Calculated properties

compound; space group; method; median ħω of optical transitions [eV]
monoclinic HfTi2S6; C2/m, No. 12; r²SCAN+D3(BJ); 2.704